Computed values

crystal & space group & system & theory & remark & result \\
\hline
rhombohedral Cu₃NaO₂ & No. 166 & - & r²SCAN & - & magnetic moment per atom 0.00 μ_B/atom \\
monoclinic NbMg₂N₃ & No. 8 & - & r²SCAN & - & formation energy -1.22 eV/atom \\
rhombohedral Y₆TeO₁₂ & No. 148 & - & r²SCAN & - & high-frequency dielectric constant ε∞ 3.86; lowest optical phonon frequency at Γ 119 cm-1; frequency of the highest optical mode at the Γ point (LO–TO splitting included) 702 cm-1 \\
orthorhombic IrHf₂Si & No. 38 & - & a learned potential, on a structure that the potential relaxed and DFT didn't & - & MLIP-relaxed volume (no DFT relaxation) 17.87 Å³/atom; ΔEf with both energy and relaxation from an ML potential instead of DFT -0.887 eV/atom; ΔE_MLIP vs. competing phases (MLIP-relaxed, not DFT-relaxed) 76 meV per atom \\
trigonal Ta₂SiNS₄ & No. 164 & - & r2SCAN+rVV10 & - & volume per atom 16.8 Å³/atom \\
tetragonal ThBeN₂ & No. 122 & - & r2SCAN+rVV10 & - & static dielectric constant ε0 38.1 \\
MoIr & P4/mmm & - & r²SCAN & - & ω_log (r2SCAN) 19.4 meV; r2SCAN London penetration depth λL in the clean limit 31 nm; clean-limit coherence length (r2SCAN) 3120 nm; r2SCAN-calculated λ × mean-squared phonon energy 164 meV²; thermodynamic critical field μ₀H_c(T = 0 K) 3 mT \\
rhombohedral K₂CaS₂O₈ & No. 166 & - & r²SCAN & - & volume per atom 13.2 Å³/atom \\
tetragonal PdLaSb₂ & No. 129 & - & r2SCAN+rVV10 & - & D_calc 7.91 g/cm³; energy above the convex hull of competing phases 7 meV per atom; cohesive energy Ec 4.53 eV/atom; density of states at the Fermi level 0.70 per eV per atom \\
trigonal CoAs₂O₆ & No. 162 & - & r²SCAN & - & volume per atom 9.9 Å³/atom \\
trigonal BiCaSbO₆ & No. 149 & - & r²SCAN & - & average electron effective mass 0.47 m_e \\
BaSb2F12 & P-1 & - & HSE06 with spin-orbit coupling & - & CBM spin splitting (HSE06) 0.000 meV; HSE06 band-gap energy (SOC included) 7.57 eV; VBM spin splitting (HSE06) 0.000 meV; HSE06 Rashba coefficient αR at the CBM 0.00 eV Å; HSE06 valence-band-edge Rashba constant 0.00 eV Å; HSE06 lowest direct band gap minus fundamental band gap, both including spin–orbit coupling 0.00 eV \\
rhombohedral MgNaK₃Cl₆ & No. 167 & - & DD-r2SCANH & - & computed energy band gap 8.78 eV \\
cubic Co₂NpU & No. 198 & - & r²SCAN & - & magnetic moment per atom 0.00 μ_B/atom \\
monoclinic Hg₂Te₃O₈ & No. 15 & - & HSE06 & without LO-TO splitting & highest phonon wavenumber at q = 0 (without LO–TO splitting) 761 cm-1 \\
SnS2 & R-3m & temperature: 600, doping: 20 & scattering in proportion to the density of states in r2SCAN with spin-orbit coupling & - & S (n-type, 10²⁰ cm⁻³, 600 K, τ ∝ 1/DOS) -147 μV K⁻¹; thermopower at p = 10²⁰ cm⁻³ and T = 600 K with a scattering rate proportional to the density of states 334 μV K⁻¹ \\